{"formula": "ordered Rb3Ga0.5Al0.5O3", "sg": "Cm, no. 8", "case": "(001) in-plane biaxial strain of -1.2%", "xc": "PBE", "lattice parameter a [angstrom]": 7.307, "b [angstrom]": 11.54, "c-axis lattice parameter [angstrom]": 7.020, "theoretical density [g/cm3]": 4.073, "mean NN distance [angstrom]": 2.245, "min. O–1NN distance [angstrom]": 1.781}